First-principles data

FeLa₂O₆Sc [No. 2], neutral oxygen self-interstitial, 30-atom cell | PBEsol (remark: not the ground state) | total magnetization of the cell: 15 Bohr magnetons | largest atomic spin magnetic moment: 3.865 Bohr magnetons
C₂N₂NiS₂ [No. 12], neutral antisite nitrogen on the sulfur sublattice, 42-atom cell | rVV10 | total magnetization of the cell: 11 Bohr magnetons | largest atomic spin magnetic moment: 1.338 Bohr magnetons
PbFCl-type BaBrF, selenium substituting for bromine, 1 in 8 | TASK | total magnetization of the cell: 1 Bohr magnetons | largest atomic spin magnetic moment: 0.389 Bohr magnetons
C₃Si₂Ti [No. 8], neutral vacancy on the carbon sublattice (site 4 of 6), 48-atom cell | LDA | total magnetization of the cell: 2 Bohr magnetons | largest atomic spin magnetic moment: 0.701 Bohr magnetons
beta-CCuNS [No. 186], zirconium substituting for copper, 1 in 8 | optPBE-vdW | total magnetization of the cell: 3.001 Bohr magnetons | largest atomic spin magnetic moment: 1.211 Bohr magnetons
As₂Ge₂Te₅ [No. 164], vanadium substituting for germanium, 1 in 8 | mTASK | total magnetization of the cell: 3 Bohr magnetons | largest atomic spin magnetic moment: 2.793 Bohr magnetons
Co₉Hf₂Zr [No. 12], neutral vacancy on the cobalt sublattice (site 3 of 3), 36-atom cell | PBEsol (remark: doubtful) | total magnetization of the cell: 22.24 Bohr magnetons
Co₂F₆Pb [No. 162], neutral cobalt self-interstitial, 27-atom cell | WC | total magnetization of the cell: 19 Bohr magnetons | largest atomic spin magnetic moment: 2.635 Bohr magnetons
Fe₂KRbSe₄ [No. 5], antimony substituting for selenium (5-fold site), 1 in 16 | WC | total magnetization of the cell: 0.967 Bohr magnetons | largest atomic spin magnetic moment: 3.095 Bohr magnetons
MgO₄V₂ [No. 141], cadmium substituting for vanadium, 1 in 8 | HSE06 | total magnetization of the cell: 1 Bohr magnetons | largest atomic spin magnetic moment: 1.648 Bohr magnetons
LiN3 [R-3m], C substituting for N (1-fold site), 1 in 24 | rSCAN | total magnetization of the cell: 1 Bohr magnetons | largest atomic spin magnetic moment: 0.394 Bohr magnetons
O₆Ta₂V [No. 12], neutral vacancy on the tantalum sublattice, 36-atom cell | r²SCAN-L | total magnetization of the cell: 7 Bohr magnetons | largest atomic spin magnetic moment: 1.926 Bohr magnetons
CrVO4-type InO₄V, palladium substituting for vanadium, 1 in 6 | PBEsol | total magnetization of the cell: 1 Bohr magnetons | largest atomic spin magnetic moment: 0.320 Bohr magnetons
monoclinic LaNbO₄, nickel substituting for niobium, 1 in 4 | BEEF-vdW | total magnetization of the cell: 5 Bohr magnetons | largest atomic spin magnetic moment: 2.048 Bohr magnetons
Cl₆LiTiTl₂ [No. 148], neutral vacancy on the titanium sublattice, 40-atom cell | HSE06 | total magnetization of the cell: 0.000 Bohr magnetons | largest atomic spin magnetic moment: 0.000 Bohr magnetons
AlO₄P [No. 63], neutral vacancy on the aluminum sublattice, 48-atom cell | r2SCAN | total magnetization of the cell: 2.967 Bohr magnetons | largest atomic spin magnetic moment: 0.563 Bohr magnetons
La2PbTiO6 [R3], Cu substituting for Pb, 1 in 4 | r2SCAN | total magnetization of the cell: 1 Bohr magnetons | largest atomic spin magnetic moment: 0.483 Bohr magnetons
BaPbOsO6 [P312], neutral Pb interstitial, 27-atom cell | DD-r²SCANH | total magnetization of the cell: 2 Bohr magnetons | largest atomic spin magnetic moment: 0.526 Bohr magnetons
CaCo5 [P6/mmm], La substituting for Ca, 1 in 6 | r2SCAN (remark: doubtful) | total magnetization of the cell: 51.38 Bohr magnetons
Mg2CdZnTe4 [I-42m], neutral Cd vacancy, 32-atom cell | PBEsol+D3(BJ) (remark: doubtful: the moment doesn't fit the electron count, so bands are partly filled on this k-mesh) | total magnetization of the cell: 1.498 Bohr magnetons | largest atomic spin magnetic moment: 0.354 Bohr magnetons
wurtzite-derived BeN₂Si, sodium substituting for silicon, 1 in 8 | r2SCAN | total magnetization of the cell: 3 Bohr magnetons | largest atomic spin magnetic moment: 0.524 Bohr magnetons
L12 CoPt₃, gallium substituting for platinum, 1 in 24 | PBEsol (remark: doubtful) | total magnetization of the cell: 21.94 Bohr magnetons
ordered Cd₀.₅Zn₀.₅S [No. 25], neutral vacancy on the cadmium sublattice (site 2 of 2), 24-atom cell | PBEsol+SOC (remark: doubtful: the moment doesn't fit the electron count, so bands are partly filled on this k-mesh) | total magnetization of the cell: 1.552 Bohr magnetons | largest atomic spin magnetic moment: 0.242 Bohr magnetons | maximum magnitude of the site-projected orbital moment: 0.005 Bohr magnetons
rhombohedral BiAlO3 [R3c], Ag substituting for Al, 1 in 8 | r2SCAN | total magnetization of the cell: 2 Bohr magnetons | largest atomic spin magnetic moment: 0.794 Bohr magnetons
H₂O₁₃Ti₆ [No. 12], neutral vacancy on the titanium sublattice (site 3 of 3), 42-atom cell | r²SCAN+D3(BJ) | total magnetization of the cell: 2 Bohr magnetons | largest atomic spin magnetic moment: 0.693 Bohr magnetons
AgBaInP₂ [No. 12], neutral vacancy on the indium sublattice, 30-atom cell | PBEsol (remark: doubtful) | total magnetization of the cell: 0.219 Bohr magnetons | largest atomic spin magnetic moment: 0.042 Bohr magnetons
Ag5Hg4P8Cl5 [C2/m], neutral Ag vacancy (3-fold site), 44-atom cell | LDA (remark: doubtful) | total magnetization of the cell: 0.005 Bohr magnetons | largest atomic spin magnetic moment: 0.001 Bohr magnetons
O₂Zn [No. 205], scandium substituting for zinc, 1 in 16 | PBEsol | total magnetization of the cell: 1 Bohr magnetons | largest atomic spin magnetic moment: 0.103 Bohr magnetons
BrClSn [No. 62], neutral chlorine self-interstitial, 24-atom cell | TASK (remark: doubtful) | total magnetization of the cell: 0.333 Bohr magnetons | largest atomic spin magnetic moment: 0.086 Bohr magnetons
ScOBr, Ti substituting for Sc in a sheet, 1 in 8 | r2SCAN | total magnetization of the cell: 1 Bohr magnetons | largest atomic spin magnetic moment: 0.746 Bohr magnetons
tetragonal ZrOS [P4/nmm], neutral Zr vacancy, 24-atom cell | r²SCAN+D3(BJ)-ATM (remark: doubtful: the moment doesn't fit the electron count, so bands are partly filled on this k-mesh) | total magnetization of the cell: 0.741 Bohr magnetons | largest atomic spin magnetic moment: 0.419 Bohr magnetons
epsilon-Fe, substitutional iridium, 1 in 36 | r2SCAN (remark: doubtful: the cells may be in different spin or electronic states, so their differences needn't come from the stated change) | total magnetization of the cell: 91.13 Bohr magnetons